Compound; Space group; Theory; Result
CsScTe2; R-3m; r2SCAN+rVV10; "NN Sc–Te separation 2.96 angstrom; NN Cs–Te separation 3.74 angstrom"
LiAc2PdO6; P2_1/c; r²SCAN; "abs(m_spin) on Pd (SOC) 0.27 μB; total spin moment M_spin with spin–orbit coupling (SOC) 0.95 μB per formula unit"
Y6AlTe5; C2/m; r2SCAN+rVV10; "occupation n_4d per Y atom 2.1; normalized first moment of the occupied Y 4d projected density of states about EF -2.97 eV; occupation n_3p per Al atom 2.6; normalized first moment of the occupied Al 3p projected density of states about EF -1.39 eV; occupation n_5s per Te atom 1.6; normalized first moment of the occupied Te 5s projected density of states about EF -12.65 eV"
C7H8ClNO3S; Cc; HSE06; "theoretical smallest valence-to-conduction band separation at the same k-point 5.16 eV; theoretical band gap including spin-orbit coupling 5.10 eV"
Y2Au3In; Fmmm; r²SCAN; bulk resistivity times mean free path along the axis where the product is largest 19.6 ×10⁻¹⁶ Ω m²
Rh3Se2; C2/c; r²SCAN; "⟨V_Bader⟩(Rh) 15.5 Å³; ⟨V_Bader⟩(Se) 17.1 Å³"
Hf3Zr6N; Cmc2_1; r²SCAN; "plasma frequency ωp 2.53 eV; root mean square (RMS) electron velocity on the Fermi surface 2.82 ×10⁵ m/s; λ × ρ0 22.9 ×10⁻¹⁶ Ω m²; smallest principal plasma frequency 2.13 eV; maximum plasma frequency 3.11 eV; ρ × λ (best axis) 15.5 ×10⁻¹⁶ Ω m²"
ScV2; I4/mmm; r²SCAN; "occupation n_3d per Sc atom 1.9; normalized first moment of the occupied Sc 3d projected density of states about EF -1.31 eV; occupation n_3d per V atom 4.0; normalized first moment of the occupied V 3d projected density of states about EF -1.16 eV"
BaSrSn; Pnma; r²SCAN; "electron DOS mass mde 0.51 m_0; electron effective density of states (Nc) at 300 K 9.1e+18 cm⁻³; CB1–CB2 separation 0.20 eV; hole mass 0.44 m_0; density-of-states mass md* for holes 0.91 m_0; valence band effective density of states Nv at 300 K 2.2e+19 cm⁻³"
Tl2SeCl6; Fm-3m; r2SCAN+rVV10; electron effective mass 0.54 m_0
Fe2IrPd; P4/mmm; r²SCAN; incompressibility 206 GPa
Ba2Co(PO4)2; P21/c; r2SCAN+U; formation energy from the elements -2.8 eV per atom
Zr2NbPt; Ama2; r²SCAN; "⟨V_Bader⟩(Zr) 15.3 Å³; ⟨V_Bader⟩(Nb) 18.4 Å³; ⟨V_Bader⟩(Pt) 27.3 Å³"
La2NiCuC; P4/mmm; r²SCAN; average imaginary part of the interband relative permittivity (800–2500 nm) 24
ordered Rb0.8K0.2H; Immm; r2SCAN+rVV10 shifted to the HSE06 gap; "E_onset (direct absorption, α = 1/μm) 3.97 eV; theoretical E_onset − Eg 0.00 eV; E_onset (direct absorption, α = 10/μm) 4.18 eV; direct absorption coefficient at 589 nm 0.00 per μm; ideal PCE at 0.5 μm absorber thickness (direct transitions only) 0.0 %"
barium tellurite; P2_1/c; r2SCAN+rVV10; "occupation n_2p per O atom 5.1; mean energy of the filled oxygen 2p states measured from the valence band edge -1.96 eV"